Calculated properties

When ZrReFe in Amm2 is calculated with r²SCAN, the calculated density is 11.37 g/cm3, the E_compound − E_competing phases is 21 meV/atom, the E_coh is 6.26 eV atom⁻¹ and the density of states at the Fermi energy is 0.63 per eV per atom. We ran r²SCAN on AgAsSr in P63/mmc and found that its calculated density is 6.02 g/cm3, its E_compound − E_competing phases is -64 meV/atom and its E_coh is 3.43 eV atom⁻¹. When a Te4Ti5(110) slab in I4/m is calculated with RPBE (remark: on (110), next to Ti), the DFT-RPBE NH3 dissociation barrier starting from the gas-phase molecule is 1.10 eV, the RPBE energy barrier for NH3 dissociation from the molecularly adsorbed state is 1.72 eV and the E_TS for NH3 dissociation in RPBE is 1.097 eV. When ordered ZnGe0.0625Si0.9375AsP in C2 is calculated with r2SCANh, the ΔH_f is -0.35 eV atom⁻¹. When CoSiO3 in Pbca is calculated with HSE, the calculated direct gap E_g^dir is 4.34 eV, the calculated density is 4.16 g/cm3 and the E_compound − E_competing phases is 16 meV/atom. In experiments on it, the density is 4.222 g/cm³ (orthopyroxene). When a CoNiY(121) slab in Imma is calculated with r²SCAN, the surface energy per unit area is 1.60 J/m^2. When Al3CoLu2 in P63/mmc is calculated with r²SCAN, the calculated density is 7.65 g/cm3, the E_compound − E_competing phases is -10 meV/atom, the E_coh is 4.53 eV atom⁻¹ and the density of states at the Fermi energy is 0.42 per eV per atom. When V_{O}^× in Ca5Ge3O11 in C2/m is calculated with HSE, the vacancy-induced Δμ_tot is 0.00 μ_B. We ran r²SCAN on the (011) surface of LuBi16Mg7O48 in Fmmm and found that its surface energy per unit area is 1.18 J/m^2. When the (105) surface of Th2AlC2 in I4/mmm is calculated with RPBE, the RPBE-calculated oxygen adsorption energy ΔE_O* is -3.21 eV. When Li3Pu2Rh4 in P-3m1 is calculated with r²SCAN, the B_0 is 102 GPa. When LiCa2NiN2 in Pmmm is calculated with r²SCAN, the ΔH_f is -0.78 eV atom⁻¹. We ran r²SCAN on a HgNTi2(10-10) slab in P63/mmc and found that its electron work function is 4.01 eV. When Cs24LuO24Pr7 in Cm is calculated with r2SCAN0 (remark: 4f levels left out), the calculated energy band gap is 4.16 eV. When Ru7Sb6Th4 in Im-3m is calculated with r²SCAN, the ΔH_f is -0.67 eV atom⁻¹. When Al2C2NbTi3 in P3m1 is calculated with GGA-PBEsol, the magnetization M is 0.00 Bohr magnetons per atom. We ran RPBE on a B2Fe5Ge(001) slab in I4/mcm (remark: on (001), next to Fe) and found that its DFT-RPBE H2O dissociation barrier starting from the gas-phase molecule is 0.76 eV, its E_TS for H2O dissociation in RPBE is 0.76 eV and its RPBE dissociative adsorption energy of H2O (adjacent fragments) is 0.09 eV. When Co3FeNi3 in R3m is calculated with r²SCAN, the G is 96 GPa and the modulus of elasticity is 249 GPa. When NbS6Ta2 in P-31m is calculated with r2SCAN+D4, the magnetization M is 0.00 Bohr magnetons per atom. When the (0001) surface of Ti3Ni4Ga2 in R-3m (slab: large) is calculated with r²SCAN, the energy of fluorine adsorption with the regularized-restored SCAN (r²SCAN) functional is -2.503 eV. When In4K in I4/mmm (face: (0 0 1)) is calculated with r2SCAN+rVV10, with faces that a learned potential relaxed and DFT didn't, the formation energy of a 5 nm nanoparticle from MLIP-relaxed slabs (no DFT relaxation) is -0.101 eV atom⁻¹. We ran r²SCAN on V_{N}^× in HfNZr3 in Pmn21 and found that its vacancy-induced Δμ_tot is 0.00 μ_B. We ran derived from HSE06, and from the study of self-trapping (r2SCAN, with the carrier's self-interaction removed), with any spin-orbit correction on wolframite indium orthotantalate and found that its calculated band gap (including any spin-orbit correction) minus the self-trapped electron level depth is 4.62 eV. We ran r²SCAN on Au6Ca in C2/c and found that its magnetization M is 0.00 Bohr magnetons per atom.